DFT results

Compound	Space group	System	measured	Method	Remark	Result
cubic Tl	Im3̄m, #229	without spin polarization	Tl (hexagonal): band gap = 0 eV (metallic, no gap)	r2SCAN+rVV10	-	calculated bandgap energy 0.0 eV
zircon-type LuO₄V	-	-	linear thermal expansion coefficient = 11 10⁻⁶/K (single crystal, along c, approximate literature average)	r2SCAN, quasi-harmonic to first order	-	c-axis CTE at 300 K (r2SCAN) 9.0 ppm/°C
CaPo	Fm-3m	-	-	r2SCAN+rVV10	-	formation energy per atom -1.6 eV per atom
orthorhombic AgC₄N₃	Ima2, #46	-	-	r2SCAN+rVV10	-	formation energy per atom 0.5 eV per atom
rhombohedral bismuth indium telluride (Bi₃InTe₆)	R3m, #160	-	-	HSE06	-	calculated Eg^dir 0.96 eV
orthorhombic copper mercury gallium sulfide (CuHg₂GaS₄)	Pmn2₁, #31	-	-	r2SCANh	-	calculated Eg^dir 0.93 eV; calculated band gap including spin-orbit coupling 0.92 eV; density 6.27 g/cm³; decomposition energy ΔEd (compound minus competing phases) 26 meV atom⁻¹
triclinic iron indium silicide (Fe₃In₃Si₂)	P1̄, #2	(111̄) slab	-	r2SCAN	perhaps lowered by a distortion	surface energy σ 0.9 J/m2
Al7Ta16AsO48	Fmmm	no spin	-	r2SCAN	-	formation energy per atom -3.0 eV per atom
monoclinic rhodium telluride (Rh₃Te₄)	C2/m, #12	-	-	r2SCAN	-	shear modulus G 40 GPa; modulus of elasticity in tension 104 GPa
orthorhombic Ca-Ag-Ga compound Ca₃Ag₂Ga₉(100)	Pmmn, #59	-	-	r2SCAN	-	workfunction 4.0 eV
tetragonal manganese tantalum oxide (MnTaO₄)	I4₁md, #109	neutral Ta vacancy (V_Ta)	-	r2SCAN	-	ΔM_tot per vacancy -5 μB
metacinnabar (HgS)	-	-	formation enthalpy = -53.6 kJ/mol, or -0.278 eV/atom (metacinnabar, 298.15 K)	HSEsol	-	formation energy per atom -0.3 eV per atom
rhombohedral yttrium titanium nitride (Y₅Ti₃N₈)	R3̄m, #166	-	-	r2SCAN	-	bulk modulus B 204 GPa
monoclinic lithium tin arsenide (LiSn₂As₃)	Cc, #9	-	-	r2SCAN+rVV10	-	bulk modulus B 44 GPa
tetragonal Fe-Ni-Al compound Fe₃Ni₄Al	I4/mmm, #139	-	-	r2SCAN	-	formation energy per atom -0.2 eV per atom
rhombohedral hafnium gallium carbide (Hf₅Ga₂C₃)	R3̄m, #166	without spin polarization	-	r2SCAN	-	mean atomic volume 15 Å3/atom
cubic Pt-In-Sn compound Pt₆InSn(331)	Fm3̄m, #225	-	-	r2SCAN	-	surface energy σ 1.6 J/m2
orthorhombic Cu₈GeS₆	-	-	density = 5.28 g/cm³ (theoretical density from X-ray cell)	r2SCAN+rVV10	-	density 5.52 g/cm³; decomposition energy ΔEd (compound minus competing phases) 69 meV atom⁻¹; cohesive energy Ec 3.95 eV per atom
RbSr2Nb3O10	P4/mbm	-	-	r2SCAN	-	r2SCAN-calculated ε_inf 4.20
tetragonal B₂Fe₄MnSi	I4/mcm, #140	-	-	r2SCAN	-	density 6.90 g/cm³; decomposition energy ΔEd (compound minus competing phases) 30 meV atom⁻¹; cohesive energy Ec 5.14 eV per atom; N(EF) 0.49 per eV per atom
orthorhombic O₁₂W₃Y₂	-	P interstitial defect (Pᵢ)	-	r2SCAN, against HSE06's band edges	-	donor ionisation energy (EC − ED) 2.62 eV; acceptor level above the VBM 4.70 eV; trap depth of the deepest defect level, relative to the nearest band edge 2.62 eV
rhombohedral Li-Cd-Pb compound Li₆CdPb	R3̄m, #166	-	-	r2SCAN+rVV10	-	shear modulus G 17 GPa; modulus of elasticity in tension 41 GPa
rhombohedral Ba₇Br₂O₁₅Ru₄(0001)	R3̄m, #166	-	-	r2SCAN	-	surface energy σ 0.1 J/m2
cubic Ca-Pt compound CaPt₃	Pm3̄m, #221	-	-	r2SCAN	-	formation energy per atom -0.6 eV per atom